First-principles data

## Zr2InGa [P4/mmm, no. 123]
r2SCAN results
cell volume per atom: 20.3 Å³/atom